Calculated properties

Q: What does r2SCAN+U give for La2Fe2O7 in Fd-3m?
A: The m(Fe) is 3.66 μ_B.